Relaxed structures from a DFT study of these cases:
- P on Si's site with added H near the interface of Al2O3 on Si(001)
- P on Si's site near the interface of Al2O3 on Si(001)

They can include metastable forms and reference structures, such as a clean host or a free molecule. Learned potentials proposed many of the starting structures, and made any amorphous part.

A periodic cell (Al54H4O93PSi103, charge +1), relaxed in r2SCAN:
255
Lattice="10.8885 0 0 0 10.8885 0 0.0498 0.3116 31.9149" pbc="T T T"
O 4.08 7.106 0.08
Si 0.265 5.296 0.484
Si 5.144 5.933 0.523
Si 6.033 10.425 0.489
Si 8.382 2.569 0.557
Si 2.602 3.212 0.618
Si 7.775 8.769 0.602
Si 10.709 0.414 0.678
Si 3.074 8.261 0.676
Si 6.894 1.325 1.84
Si 9.616 4.154 1.844
Si 1.419 6.959 1.762
Si 6.858 6.977 1.802
Si 1.481 1.556 1.883
Si 4.135 4.341 1.943
Si 9.521 9.68 1.873
Si 4.345 9.673 1.975
Si 5.552 2.847 3.114
Si 8.262 5.594 3.116
Si 0.083 8.31 3.136
Si 2.887 0.172 3.18
Si 8.251 0.131 3.33
Si 0.071 2.849 3.272
Si 2.748 5.662 3.268
Si 5.594 8.266 3.333
Si 6.912 4.221 4.49
Si 9.614 6.954 4.518
Si 1.475 9.68 4.493
Si 4.205 1.542 4.552
Si 9.635 1.498 4.634
Si 1.438 4.243 4.596
Si 4.162 6.954 4.623
Si 6.931 9.633 4.672
Si 0.144 0.128 5.914
Si 5.549 0.165 5.932
Si 2.834 2.881 5.918
Si 8.263 2.899 5.912
Si 0.084 5.614 5.917
Si 5.557 5.565 5.896
Si 2.814 8.346 5.917
Si 8.309 8.281 5.967
Si 1.492 1.498 7.28
Si 6.927 1.523 7.276
Si 4.206 4.228 7.268
Si 9.627 4.248 7.278
Si 6.915 6.919 7.286
Si 1.473 6.966 7.268
Si 4.184 9.687 7.278
Si 9.682 9.667 7.279
Si 8.315 0.154 8.61
Si 0.113 2.872 8.611
Si 5.573 2.888 8.621
Si 2.855 5.601 8.612
Si 0.14 8.325 8.636
Si 5.555 8.315 8.619
Si 2.85 0.144 8.652
Si 8.287 5.59 8.656
Si 4.235 1.519 9.963
Si 9.654 1.513 9.998
Si 1.482 4.237 9.953
Si 6.931 4.225 10.004
Si 4.216 6.946 9.995
Si 9.663 6.982 9.978
Si 1.495 9.659 10.011
Si 6.953 9.677 9.954
Si 5.63 0.178 11.303
Si 2.856 2.865 11.28
Si 0.131 5.616 11.304
Si 8.289 8.319 11.342
Si 0.144 0.158 11.351
Si 8.291 2.871 11.37
Si 5.624 5.622 11.358
Si 2.846 8.284 11.36
Si 4.253 4.193 12.601
Si 4.278 9.685 12.588
Si 1.538 1.509 12.672
Si 9.63 4.308 12.66
Si 1.465 6.918 12.727
Si 9.67 9.664 12.698
Si 6.934 1.523 12.767
Si 7.005 6.959 12.768
Si 0.123 2.939 13.907
Si 2.916 5.506 13.967
Si 5.656 8.438 13.995
Si 2.952 11.001 13.957
P 8.35 0.144 14.059
Si 5.507 2.905 14.113
Si 0.065 8.264 14.112
Si 8.36 5.593 14.187
Si 4.252 7.004 15.183
Si 1.591 9.611 15.249
Si 9.799 1.503 15.295
Si 1.545 4.141 15.341
Si 4.182 1.454 15.463
Si 6.832 4.316 15.486
Si 7.001 9.77 15.477
Si 9.683 6.944 15.662
Si 0.64 0.46 16.375
O 9.015 2.251 16.518
Si 2.253 2.223 16.578
Si 5.735 6.018 16.634
Si 2.783 8.113 16.551
Si 6.031 0.69 16.697
Si 0.615 5.779 16.72
Si 7.467 2.614 16.964
Si 8.067 8.183 16.963
O 1.676 6.991 17.073
O 6.85 7.094 17.222
O 3.626 8.742 17.749
H 0.177 0.203 17.776
H 5.009 5.472 17.801
O 2.211 2.32 18.244
O 0.528 5.036 18.181
O 5.885 0.335 18.277
O 8.536 8.81 18.358
O 7.378 2.777 18.601
Al 1.044 3.606 19.284
Al 1.69 0.85 19.371
O 1.746 9.977 19.412
O 8.778 0.556 19.502
Al 7.042 0.955 19.469
Al 3.436 8.699 19.464
O 0.342 2.001 19.703
O 2.465 4.64 19.744
O 7.799 5.542 19.817
Al 1.144 6.042 19.782
O 5.436 4.663 19.942
O 5.215 7.697 19.865
Al 8.611 9.6 19.945
O 2.195 7.525 20.031
Al 6.184 6.26 20.127
O 10.653 7.174 20.101
Al 7.189 3.77 20.206
Al 0.812 8.742 20.418
O 5.934 1.902 20.511
O 0.101 4.661 20.509
O 4.317 9.871 20.495
O 6.97 10.25 20.516
O 2.88 1.265 20.614
Al 9.759 1.554 20.58
Al 3.891 4.437 20.721
Al 9.093 6.48 20.672
Al 4.558 0.693 20.768
O 10.179 9.648 20.77
Al 5.822 8.983 20.947
O 8.694 2.911 20.983
O 8.127 8.025 21.049
O 4.056 3.104 21.893
O 6.169 6.475 21.895
O 10.486 0.917 22.058
O 6.786 3.947 22.092
O 3.435 5.588 22.065
Al 2.614 2.077 22.171
Al 10.601 4.46 22.222
O 9.066 5.543 22.209
O 1.334 9.234 22.163
O 1.443 3.386 22.315
Al 5.712 2.464 22.432
O 4.997 0.726 22.473
Al 10.565 10.023 22.527
O 6.089 9.137 22.746
Al 4.702 6.512 22.835
Al 8.172 8.367 22.837
Al 8.292 3.088 22.853
O 7.321 1.632 23.012
Al 2.221 4.774 23.066
Al 7.193 5.517 23.137
O 0.749 5.728 23.076
Al 6.631 10.896 23.062
O 9.966 8.299 23.179
O 10.025 3.131 23.337
O 3.931 7.977 23.305
O 8.278 10.126 23.293
O 1.957 1.03 23.386
Al 2.391 8.796 23.46
Al 0.207 1.684 23.648
Al 10.874 7.042 24.018
O 7.65 7.114 23.968
O 5.456 5.57 24.096
O 5.325 2.756 24.207
O 7.951 4.299 24.284
Al 4.932 9.201 24.332
O 10.617 10.828 24.275
O 2.964 4.099 24.483
O 1.426 7.901 24.647
O 3.195 9.887 24.643
O 5.822 10.761 24.733
Al 4.713 4.232 24.852
Al 9.024 10.421 24.889
Al 2.101 0.467 25.125
Al 5.036 1.359 25.209
O 0.924 2.05 25.404
O 10.213 6.134 25.371
Al 8.822 5.035 25.591
O 3.377 1.582 25.738
Al 7.338 7.635 25.651
O 5.641 8.223 25.662
O 8.51 8.984 25.764
Al 2.228 3.165 25.921
O 8.504 0.563 26.239
Al 1.91 8.4 26.305
O 1.383 10.193 26.433
O 1.794 4.929 26.546
O 7.665 6.057 26.452
O 4.422 4.341 26.603
O 5.793 1.965 26.692
O 9.819 4.202 26.823
O 3.392 7.431 26.822
Al 0.219 5.704 26.95
Al 7.302 1.327 27.235
Al 3.309 5.696 27.156
O 0.715 7.483 27.24
Al 5.143 8.083 27.45
Al 8.168 9.704 27.421
O 7.172 8.247 27.72
Al 0.34 10.837 27.744
Al 4.649 2.84 27.768
O 2.646 2.891 27.806
Al 9.624 2.955 28.009
O 9.886 9.687 28.01
O 7.915 2.621 28.207
Al 7.551 6.544 28.184
O 5.581 6.497 28.275
O 7.008 10.844 28.273
O 10.556 1.489 28.354
O 4.623 9.409 28.392
O 9.371 6.85 28.554
Al 10.573 8.096 28.55
O 0.467 5.182 28.709
O 4.341 1.32 28.837
O 3.247 5.261 28.939
O 1.731 10.888 28.921
Al 2.616 1.501 28.983
O 5.54 3.738 29.03
Al 1.845 4.165 29.029
Al 5.393 10.73 29.147
O 7.907 5.184 29.304
Al 4.955 5.372 29.457
Al 7.232 3.602 29.564
Al 9.752 5.372 29.636
O 9.859 3.483 29.701
O 0.535 8.512 29.94
O 1.576 2.624 29.971
Al 10.774 2.019 30.194
Al 1.371 9.893 30.376
O 5.697 10.916 30.85
O 0.349 0.366 31.025
O 5.565 5.55 31.039
H 8.249 8.719 31.13
O 7.523 3.142 31.183
O 10.265 6.002 31.165
H 3.488 2.938 31.448
O 2.642 9.617 31.462
O 9.784 1.955 31.887
O 1.55 4.592 31.859

A periodic cell (Al54H4O93PSi103, charge -1), relaxed in r2SCAN:
255
Lattice="10.8885 0 0 0 10.8885 0 0.0498 0.3116 31.9149" pbc="T T T"
O 1.451 4.235 0.045
O 4.038 7.085 0.115
Si 0.238 5.288 0.538
Si 5.11 5.912 0.542
Si 6.008 10.421 0.504
Si 8.372 2.572 0.559
Si 10.703 0.434 0.692
Si 2.565 3.183 0.71
Si 3.045 8.246 0.727
Si 7.742 8.756 0.653
Si 1.386 6.954 1.823
Si 6.872 1.329 1.854
Si 9.566 4.16 1.887
Si 6.808 6.965 1.853
Si 9.502 9.691 1.895
Si 1.436 1.544 1.972
Si 4.11 4.334 1.996
Si 4.315 9.672 2.012
Si 5.521 2.833 3.169
Si 8.209 5.585 3.18
Si 0.04 8.309 3.193
Si 2.847 0.15 3.251
Si 0.011 2.851 3.335
Si 2.714 5.653 3.328
Si 8.215 0.129 3.363
Si 5.546 8.262 3.388
Si 4.162 1.533 4.619
Si 6.862 4.21 4.565
Si 9.563 6.954 4.584
Si 1.424 9.669 4.575
Si 9.574 1.497 4.7
Si 1.387 4.241 4.663
Si 4.112 6.955 4.695
Si 6.886 9.635 4.723
Si 0.082 0.126 5.988
Si 5.5 0.154 6.007
Si 2.775 2.869 5.987
Si 8.203 2.885 5.999
Si 0.026 5.608 5.995
Si 5.5 5.557 5.972
Si 2.758 8.335 6.006
Si 8.251 8.278 6.037
Si 4.138 4.222 7.346
Si 1.424 1.497 7.365
Si 6.857 1.517 7.375
Si 9.568 4.237 7.367
Si 6.854 6.916 7.366
Si 1.404 6.964 7.363
Si 4.128 9.682 7.369
Si 9.613 9.668 7.36
Si 2.773 0.14 8.739
Si 8.242 0.147 8.713
Si 0.045 2.861 8.712
Si 5.486 2.877 8.715
Si 2.783 5.588 8.698
Si 8.218 5.583 8.742
Si 0.062 8.326 8.725
Si 5.493 8.301 8.71
Si 4.144 1.513 10.073
Si 9.582 1.507 10.113
Si 1.413 4.229 10.056
Si 6.85 4.213 10.094
Si 4.142 6.935 10.085
Si 9.572 6.996 10.07
Si 1.394 9.676 10.11
Si 6.878 9.661 10.065
Si 5.545 0.172 11.395
Si 2.754 2.848 11.402
Si 0.055 5.626 11.376
Si 2.759 8.284 11.424
Si 0.049 0.143 11.48
Si 8.182 2.847 11.465
Si 5.542 5.609 11.454
Si 8.223 8.32 11.453
Si 4.166 4.179 12.71
Si 9.537 4.309 12.707
Si 4.178 9.682 12.671
Si 1.408 1.525 12.824
Si 1.385 6.936 12.797
Si 6.806 1.515 12.894
Si 6.91 6.966 12.865
Si 9.565 9.662 12.853
Si 10.836 2.944 14.022
Si 2.816 5.518 13.989
Si 5.531 8.426 14.079
Si 2.854 10.988 14.052
Si 5.436 2.869 14.211
Si 8.276 5.583 14.23
Si 10.896 8.274 14.159
P 8.122 0.194 14.273
Si 4.151 6.974 15.251
Si 1.428 4.182 15.352
Si 1.449 9.659 15.366
Si 9.471 1.678 15.499
Si 4.078 1.465 15.565
Si 6.827 4.214 15.551
Si 9.616 6.955 15.676
Si 6.753 9.73 15.684
Si 0.414 0.577 16.38
Si 2.104 2.262 16.527
Si 5.71 5.954 16.63
Si 2.679 8.129 16.605
Si 0.526 5.809 16.737
Si 7.931 2.729 17.026
Si 8.008 8.152 16.985
Si 5.582 0.451 17.071
O 1.593 7.002 17.182
O 6.854 6.991 17.254
O 6.959 1.387 17.528
H 0.072 0.289 17.807
H 4.944 5.435 17.78
O 3.593 8.723 17.792
O 2.168 2.343 18.201
O 0.418 5.044 18.193
O 8.526 8.794 18.374
O 8.298 3.333 18.463
O 5.196 0.37 18.729
Al 1.605 0.851 19.25
Al 1.055 3.62 19.21
O 1.487 10.027 19.273
Al 7.013 0.883 19.395
Al 3.731 8.261 19.443
O 8.777 0.612 19.606
O 2.499 4.659 19.573
O 5.433 7.609 19.601
O 0.342 2.049 19.681
Al 1.159 6.045 19.716
O 5.42 4.684 19.826
O 7.919 5.607 19.845
Al 8.65 9.643 19.922
Al 6.256 6.146 20.024
O 2.249 7.469 20.002
Al 7.638 3.768 20.123
O 10.689 7.206 20.078
O 6.583 2.292 20.313
Al 0.856 8.777 20.342
O 6.91 10.165 20.326
Al 4.431 0.202 20.399
O 2.885 1.046 20.489
Al 9.832 1.599 20.622
Al 3.899 4.415 20.557
O 0.282 4.677 20.561
Al 9.123 6.626 20.684
O 4.281 9.395 20.695
O 10.169 9.624 20.807
Al 6.025 8.711 20.96
O 8.081 8.101 21.075
O 9.073 3.133 21.157
O 4.13 3.028 21.624
O 6.116 6.601 21.781
O 5.222 0.725 21.915
O 10.607 0.928 22.046
Al 2.809 1.894 22.041
O 3.409 5.487 21.992
Al 5.851 2.494 22.053
O 6.93 4.048 22.054
Al 10.435 4.43 22.125
O 1.382 9.205 22.107
O 9.085 5.689 22.221
O 1.523 3.104 22.373
Al 10.649 10.03 22.512
Al 4.657 6.455 22.74
O 6.217 9.126 22.733
O 7.368 1.66 22.902
Al 8.212 8.435 22.876
Al 6.668 10.922 22.895
Al 8.325 3.112 22.965
Al 2.176 4.635 22.963
O 0.721 5.595 23.049
Al 7.225 5.569 23.087
O 10 8.295 23.176
O 2.18 0.884 23.326
O 3.986 7.952 23.258
O 8.352 10.206 23.253
O 10.07 3.17 23.44
Al 2.431 8.756 23.401
Al 0.432 1.813 23.499
Al 10.907 6.98 23.939
O 5.296 2.723 23.966
O 5.488 5.566 23.985
O 7.66 7.142 23.953
O 10.76 10.805 24.245
O 7.954 4.343 24.306
Al 4.987 9.167 24.269
O 2.995 4.122 24.419
O 5.734 10.819 24.493
O 1.47 7.828 24.569
Al 4.756 4.198 24.701
O 3.202 9.744 24.722
Al 9.141 10.473 24.835
Al 2.144 0.436 25.08
Al 5.079 1.414 25.086
O 1.043 2.055 25.288
O 10.258 6.149 25.353
Al 8.876 5.053 25.589
Al 7.407 7.671 25.64
O 5.718 8.283 25.644
O 3.449 1.565 25.696
O 8.562 9.037 25.704
Al 2.322 3.154 25.847
O 8.561 0.602 26.183
Al 2.011 8.436 26.188
O 7.728 6.091 26.444
O 1.442 10.217 26.437
O 4.499 4.335 26.482
O 1.857 4.907 26.544
O 5.88 2.007 26.564
O 9.877 4.215 26.81
O 3.478 7.431 26.757
Al 0.289 5.738 26.908
Al 3.399 5.696 27.06
Al 7.363 1.366 27.178
O 0.808 7.516 27.175
Al 5.195 8.106 27.417
Al 8.234 9.746 27.365
O 2.74 2.887 27.733
Al 4.734 2.859 27.679
O 7.255 8.283 27.683
Al 0.419 10.854 27.749
Al 9.682 2.972 27.998
O 9.943 9.717 27.958
O 7.969 2.644 28.178
Al 7.623 6.582 28.171
O 7.06 10.883 28.218
O 10.623 1.512 28.338
O 5.661 6.535 28.263
O 4.692 9.423 28.378
O 9.445 6.882 28.53
Al 10.652 8.126 28.478
O 0.524 5.222 28.677
O 4.438 1.349 28.778
O 3.324 5.272 28.843
Al 1.913 4.189 28.875
O 1.808 10.934 28.936
Al 2.708 1.537 28.952
O 5.61 3.772 28.956
Al 5.462 10.748 29.128
O 7.968 5.219 29.295
Al 5.008 5.396 29.422
Al 7.292 3.631 29.537
Al 9.823 5.405 29.623
O 9.914 3.511 29.684
O 1.65 2.688 29.894
O 0.579 8.578 29.877
Al 10.855 2.07 30.194
Al 1.412 9.936 30.384
O 5.713 10.909 30.845
O 0.404 0.424 31.036
O 5.529 5.551 31.038
O 7.547 3.153 31.157
O 10.307 6.009 31.169
H 8.209 8.691 31.181
H 3.425 2.875 31.537
O 2.633 9.604 31.504
O 9.795 1.981 31.884

A periodic cell (Al54H4O93PSi103, net moment 1 μB), relaxed in r2SCAN:
255
Lattice="10.8885 0 0 0 10.8885 0 0.0498 0.3116 31.9149" pbc="T T T"
O 1.45 4.238 0.045
O 4.033 7.089 0.115
Si 0.236 5.291 0.531
Si 5.105 5.916 0.536
Si 6.005 10.424 0.497
Si 8.369 2.575 0.553
Si 7.738 8.758 0.646
Si 10.697 0.436 0.685
Si 2.563 3.184 0.702
Si 3.04 8.25 0.722
Si 6.867 1.333 1.848
Si 1.382 6.957 1.816
Si 6.804 6.969 1.846
Si 9.564 4.162 1.88
Si 9.495 9.693 1.89
Si 1.432 1.545 1.964
Si 4.106 4.337 1.989
Si 4.312 9.675 2.005
Si 2.843 0.152 3.241
Si 5.517 2.836 3.16
Si 8.206 5.587 3.17
Si 0.035 8.311 3.183
Si 0.008 2.853 3.328
Si 2.709 5.656 3.32
Si 8.209 0.133 3.357
Si 5.543 8.265 3.38
Si 4.157 1.534 4.608
Si 6.859 4.213 4.555
Si 9.559 6.954 4.572
Si 1.42 9.671 4.562
Si 9.57 1.499 4.692
Si 1.384 4.244 4.653
Si 4.108 6.956 4.684
Si 6.882 9.637 4.716
Si 0.077 0.125 5.977
Si 5.492 0.154 5.999
Si 2.772 2.871 5.978
Si 8.198 2.889 5.991
Si 0.022 5.61 5.984
Si 5.495 5.558 5.961
Si 2.752 8.336 5.994
Si 8.246 8.278 6.026
Si 4.135 4.223 7.335
Si 9.61 9.667 7.349
Si 1.421 1.497 7.351
Si 6.853 1.517 7.363
Si 9.563 4.243 7.357
Si 6.85 6.916 7.354
Si 1.401 6.963 7.351
Si 4.117 9.682 7.359
Si 2.766 0.139 8.733
Si 8.239 0.144 8.7
Si 0.04 2.862 8.701
Si 5.482 2.878 8.707
Si 2.78 5.588 8.689
Si 8.212 5.584 8.737
Si 0.058 8.325 8.718
Si 5.486 8.3 8.7
Si 1.41 4.229 10.045
Si 4.138 1.512 10.062
Si 9.576 1.504 10.098
Si 6.846 4.214 10.087
Si 4.138 6.932 10.078
Si 9.572 6.991 10.066
Si 1.392 9.67 10.106
Si 6.873 9.663 10.05
Si 5.536 0.166 11.388
Si 2.753 2.848 11.397
Si 0.051 5.619 11.374
Si 2.758 8.282 11.423
Si 0.037 0.145 11.48
Si 8.185 2.848 11.459
Si 5.536 5.604 11.452
Si 8.21 8.32 11.45
Si 4.165 4.173 12.71
Si 9.537 4.303 12.709
Si 4.174 9.68 12.672
Si 1.409 1.52 12.816
Si 1.38 6.932 12.792
Si 6.814 1.502 12.877
Si 6.906 6.959 12.861
Si 9.547 9.667 12.855
Si 10.837 2.938 14.029
Si 2.815 5.513 13.999
Si 5.529 8.421 14.082
Si 2.849 10.983 14.058
Si 5.439 2.861 14.209
Si 8.273 5.575 14.234
Si 10.885 8.272 14.168
P 8.13 0.177 14.267
Si 4.145 6.975 15.256
Si 1.426 4.18 15.363
Si 1.439 9.662 15.371
Si 9.473 1.662 15.498
Si 4.073 1.461 15.568
Si 6.822 4.212 15.555
Si 9.61 6.944 15.681
Si 6.758 9.715 15.689
Si 0.413 0.574 16.401
Si 2.112 2.263 16.554
Si 5.696 5.945 16.642
Si 2.674 8.132 16.616
Si 0.521 5.803 16.753
Si 7.928 2.728 17.037
Si 8.009 8.138 16.997
Si 5.575 0.448 17.089
O 1.584 7.005 17.172
O 6.848 6.983 17.243
O 6.956 1.382 17.517
H 0.064 0.289 17.821
H 4.928 5.425 17.789
O 3.6 8.719 17.792
O 2.179 2.337 18.219
O 0.422 5.036 18.2
O 8.533 8.788 18.373
O 8.299 3.335 18.465
O 5.188 0.368 18.731
Al 1.056 3.622 19.237
Al 1.611 0.849 19.281
O 1.491 10.027 19.263
Al 7.02 0.879 19.409
Al 3.743 8.257 19.448
O 8.782 0.61 19.604
O 2.503 4.66 19.579
O 5.445 7.608 19.593
O 0.341 2.047 19.679
Al 1.165 6.045 19.738
O 5.421 4.687 19.822
O 7.924 5.609 19.847
Al 8.653 9.638 19.928
Al 6.26 6.146 20.036
O 2.256 7.47 19.995
Al 7.639 3.77 20.139
O 10.695 7.206 20.081
O 6.585 2.292 20.311
Al 0.863 8.779 20.346
O 6.91 10.157 20.311
Al 4.434 11.086 20.417
O 2.889 1.042 20.508
Al 9.833 1.596 20.629
Al 3.904 4.417 20.567
O 0.282 4.678 20.569
Al 9.129 6.624 20.694
O 4.288 9.389 20.698
O 10.177 9.627 20.803
Al 6.033 8.704 20.968
O 8.088 8.103 21.077
O 9.076 3.131 21.159
O 4.137 3.027 21.625
O 6.115 6.612 21.783
O 5.234 0.723 21.919
O 10.619 0.927 22.044
O 3.413 5.491 21.995
Al 2.812 1.903 22.057
Al 5.855 2.494 22.061
O 6.935 4.052 22.05
Al 10.445 4.43 22.14
O 1.389 9.208 22.105
O 9.089 5.685 22.225
O 1.526 3.114 22.371
Al 10.651 10.029 22.515
Al 4.659 6.459 22.748
O 6.227 9.13 22.735
O 7.375 1.663 22.902
Al 8.216 8.438 22.884
Al 6.677 10.924 22.908
Al 8.331 3.114 22.971
Al 2.181 4.641 22.972
O 0.726 5.601 23.053
Al 7.23 5.57 23.096
O 10.006 8.297 23.174
O 2.182 0.89 23.334
O 3.99 7.957 23.259
O 8.361 10.21 23.251
O 10.075 3.166 23.445
Al 2.436 8.764 23.405
Al 0.431 1.802 23.513
Al 10.913 6.986 23.946
O 5.302 2.723 23.965
O 5.494 5.564 23.983
O 7.664 7.143 23.956
O 10.761 10.812 24.244
O 7.958 4.344 24.307
Al 4.991 9.171 24.275
O 3.001 4.121 24.422
O 5.745 10.821 24.5
O 1.474 7.837 24.572
Al 4.761 4.198 24.706
O 3.213 9.755 24.718
Al 9.145 10.479 24.839
Al 2.157 0.44 25.088
Al 5.087 1.417 25.091
O 1.048 2.053 25.297
O 10.26 6.152 25.356
Al 8.879 5.055 25.592
Al 7.409 7.673 25.645
O 5.72 8.283 25.645
O 3.457 1.571 25.701
O 8.564 9.041 25.702
Al 2.324 3.158 25.853
O 8.568 0.607 26.186
Al 2.01 8.434 26.197
O 7.728 6.091 26.444
O 1.448 10.217 26.436
O 4.5 4.336 26.484
O 1.858 4.91 26.545
O 5.886 2.012 26.565
O 9.88 4.218 26.812
O 3.479 7.433 26.757
Al 0.29 5.739 26.912
Al 3.4 5.698 27.062
Al 7.367 1.367 27.18
O 0.809 7.516 27.181
Al 5.195 8.106 27.417
Al 8.237 9.747 27.366
O 2.74 2.888 27.736
Al 4.735 2.859 27.679
O 7.258 8.283 27.68
Al 0.419 10.857 27.744
Al 9.683 2.975 27.997
O 9.947 9.719 27.959
O 7.971 2.645 28.18
Al 7.623 6.582 28.171
O 7.062 10.883 28.218
O 10.626 1.515 28.337
O 5.662 6.537 28.264
O 4.691 9.422 28.378
O 9.445 6.882 28.531
Al 10.652 8.127 28.483
O 0.524 5.221 28.681
O 4.439 1.349 28.776
O 3.325 5.274 28.845
Al 1.915 4.189 28.876
O 1.806 10.935 28.936
Al 2.709 1.537 28.951
O 5.609 3.772 28.958
Al 5.462 10.749 29.122
O 7.968 5.22 29.297
Al 5.009 5.396 29.419
Al 7.291 3.632 29.534
Al 9.821 5.406 29.62
O 9.914 3.51 29.686
O 1.653 2.688 29.898
O 0.576 8.574 29.887
Al 10.857 2.07 30.185
Al 1.408 9.937 30.38
O 5.71 10.911 30.842
O 0.398 0.424 31.034
O 5.528 5.553 31.038
O 7.54 3.156 31.158
O 10.299 6.011 31.17
H 8.207 8.692 31.176
H 3.43 2.873 31.537
O 2.626 9.614 31.509
O 9.79 1.983 31.888
